First-principles data

compound  symmetry  case  functional  (S²σ/τ)_max at T = 300 K [×10¹⁰ W/(m K² s)]  (S²σ/τ)_max at T = 600 K [×10¹⁰ W/(m K² s)]  (S²σ/τ)_max at T = 900 K [×10¹⁰ W/(m K² s)]
K2AgNbS4  Fddd  electrons  HSE06 + spin-orbit coupling  14  17  17
tetragonal BaAuTeF  P4/nmm, #129  conduction-band electrons  HSE06 + spin-orbit coupling  4.0  11  19